Compound	Symmetry	Case	Method	Remark	Result
SnZr$_{8}$	-	thin (110)-oriented layer, thickness ≈ 14 Å, indexed as {100} in the underlying cubic cell, Sc substituted for the outermost Zr	HSEsol	-	work function 3.4 eV
CoSiZr	P2$_{1}$/m	-	r²SCAN	-	formation energy -0.8 eV/atom
Mo3ScCo8	P-1	middle pair	MACE-MPA-0 (machine-learned potential)	-	interaction energy of the pair (negative for attraction) -0.508 eV
Cu$_{5}$Rh	R32	(10$\bar{1}$0) surface plane, 7.6 Å thick film	r²SCAN	-	work function 4.5 eV
Se$_{6}$TaTe$_{2}$W$_{3}$	P$\bar{6}$m2	-	TM	-	density of states within about 0.4 eV of the Fermi level 0.220 states/eV per atom
Co$_{2}$Ni$_{5}$Pt$_{5}$	C2/m	-	r²SCAN	-	lattice constant a 11.30 Å; lattice constant b 3.650 Å; lattice constant c 8.356 Å
SbP (antimony phosphide)	R3m	ultrathin sheet, 5 ML	PBEsol+D3(BJ)	doubtful	work function 3.9 eV
Ba2Y4Se3S3	C2/m	-	SevenNet-l3i5 (machine-learned potential)	-	shear modulus (Hill average) 29.33 GPa; Young's modulus (Hill average) 76.16 GPa; highest zone-centre vibration of the computed cell 258.3 cm⁻¹; energy of mixing from BaY2S3 and BaY2Se3 in the P-3m1 structure 9.751 meV/atom; Poisson's ratio (Hill average) 0.298; longitudinal speed of sound in a polycrystal 4.463 km/s
Ge$_{2}$SiSn$_{3}$	Cm	(0 1 0) surface plane, 6.4 Å thick hydrogen-passivated film	r²SCAN	-	surface energy relative to the bulk and H2 molecules 0.385 J/m²
1T-TiSe2	P-3m1	Nb substituting for Ti, 1 in 9	rVV10	-	density of states within about 0.4 eV of the Fermi level 0.427 states/eV per atom
InGaSSe	Pmn21	-	PBEsol	-	calculated band gap 1.1 eV
CaFePN	P4/nmm	(100) surface, 5.4 Å film	r²SCAN	-	density of states within about 0.2 eV of the Fermi level 0.156 states/eV per atom; spin polarisation near the Fermi level 32.13 %; largest spin moment on one atom 1.959 μB
GeInO$_{3}$	P$\bar{3}$1m	-	HSE06	-	calculated band gap 2.7 eV
BPd$_{2}$	Pnnm	palladium-site magnesium (MgPd), 1-in-16 replacement	MS0	-	density of states within about 0.4 eV of the Fermi level 0.244 states/eV per atom
TiSiO$_{4}$ (titanium orthosilicate)	P$\bar{4}$2$_{1}$m	(1 0 0) surface plane, 6.6 Å thick film	HSE12	-	calculated smallest direct gap 4.577 eV
CuAs2Se	P3m1	sheet, 1 layer	LDA	-	density of states within about 0.2 eV of the Fermi level 0.430 states/eV per atom
AlRu$_{3}$Ta$_{2}$	P4/mmm	-	BEEF-vdW	-	density of states within about 0.2 eV of the Fermi level 0.798 states/eV per atom
RuTa$_{4}$W$_{3}$	Pmmm	neutral tungsten-site vacancy (VW) (site 2 of 2), calculated in a cell of 32 atoms	r²SCAN	-	density of states within about 0.4 eV of the Fermi level 0.576 states/eV per atom
N$_{2}$TaW	Cmc2$_{1}$	(1 1 0) surface plane, 8.1 Å thick film	PBEsol	-	density of states within about 0.2 eV of the Fermi level 0.416 states/eV per atom
ordered SnS$_{0.2}$Se$_{0.8}$	I4/mmm	(1 0 0) surface plane, 4.2 Å thick film	LDA	-	ionization energy 5.0 eV
AuBi$_{2}$Te	R$\bar{3}$m	neutral gold-on-bismuth antisite defect (AuBi), 28-atom simulation cell, with respect to the elemental phases	vdW-DF	doubtful: it includes the strain energy of another functional's geometry	formation energy -0.3 eV
Sc2In3N5	R3m	(11-20) surface, 7.0 Å film	HISS	-	electron affinity 3.0 eV
Cu$_{3}$Sc$_{2}$	I4/mmm	-	AM05	-	density of states within about 0.4 eV of the Fermi level 0.662 states/eV per atom
FeCo2Ga	Fm-3m	Al substituting for Fe, 1 in 8	r²SCAN+rVV10	-	substitution energy -0.1 eV